Simulation summary

harmonic transition-state theory on optB88-vdW//rev-vdW-DF2 gives the reaction Ir(MeCp)(chd)* → Ir(cyclo[CH2CHCHCHCHCH])(MeCp)* + H* on Ir(211) precovered with 7.7 CO per nm² (1.82 nm² cell, chd: 1,3-cyclohexadiene) (remark: the same calculation in rev-vdW-DF2 missed its lab check on clean surfaces' barriers; an adsorbate's ring lies on the surface, and has nearly left its metal; may be too fast, as any rise to the separated fragments isn't counted) a log10 of the forward rate constant in s⁻¹ (200 °C) of 13.0, a log10 of the forward rate constant in s⁻¹ (300 °C) of 13.0 and a log10 of the forward rate constant in s⁻¹ (400 °C) of 13.0.

harmonic transition-state theory on optB88-vdW//rev-vdW-DF2 gives the decomposition step of surface-bound cyclic CCHCHCHCHCH to cyclic CCCHCHCHCH plus adsorbed H on Rh(100) (remark: the same calculation in rev-vdW-DF2 missed its lab check on barriers) a log10 of the forward rate constant in s⁻¹ (200 °C) of 9.2, a log10 of the forward rate constant in s⁻¹ (300 °C) of 9.9, a log10 of the forward rate constant in s⁻¹ (400 °C) of 10.5 and a log10 of the backward rate constant in s⁻¹ (300 °C, per site at unit coverages) of 7.9.

harmonic transition-state theory on RPBE//rev-vdW-DF2 predicts that the reaction Ru(cymene)(chd)* → Ru(cyclo[C(C(CH3)2)CHCHC(CH3)CHCH])(chd)* + H* on Ru(0001) precovered with 7.5 O per nm² (1.59 nm² cell, chd: 1,3-cyclohexadiene, cymene: p-cymene) (remark: includes a transfer of charge that depends on the cell, and is probably overstated; may be too fast, as any rise to the separated fragments isn't counted) has a log10 of the forward rate constant in s⁻¹ (200 °C) of 0.3, a log10 of the forward rate constant in s⁻¹ (300 °C) of 2.5 and a log10 of the forward rate constant in s⁻¹ (400 °C) of 4.0.

harmonic transition-state theory on rev-vdW-DF2 gives the reaction Mo(CH2CHCH2)Cp(CO)2* → Mo(CH2CCH2)Cp(CO)2* + H* on Mo(321) precovered with 10.8 NH per nm² (periodic surface cell of 1.67 square nanometres) (remark: this method missed its lab check on clean surfaces' barriers; an adsorbed state may be short-lived; it may split as it lands; may be too fast, as any rise to the separated fragments isn't counted) a log10 of the forward rate constant in s⁻¹ (200 °C) of 2.0, a log10 of the forward rate constant in s⁻¹ (300 °C) of 3.8 and a log10 of the forward rate constant in s⁻¹ (400 °C) of 5.1.